r2SCAN gives the fcc Ir(111) / MnP-type NiSi(010) junction (listed from the bottom up, matched at 13:3 surface cells, strained by up to 2.6%, each crystal's close-packed rows turned from the last one's by 3°) (remark: an idealized interface) a Bader charge per area on the lower Ir (positive = electron loss) of -5.8 e/nm² and a Q_Bader/A of the upper NiSi of 5.8 e/nm².

r2SCAN gives the fcc Ir(111)/CsCl-type RuAl(110) interface (stacking listed from the bottom, 15:8 coincidence supercell, up to 1.7% strain, close-packed rows aligned) (remark: an idealized interface) a Bader charge per area on the lower Ir (positive = electron loss) of -5.5 e/nm² and a Q_Bader/A of the upper RuAl of 5.5 e/nm².

r2SCAN predicts that the fcc Ir(111)/CsCl-type IrAl(110) interface (stacking listed from the bottom, 15:8 coincidence supercell, up to 1.9% strain, close-packed rows aligned) (remark: an idealized interface) has a Bader charge per area on the lower Ir (positive = electron loss) of -4.9 e/nm² and a Q_Bader/A of the upper IrAl of 4.9 e/nm².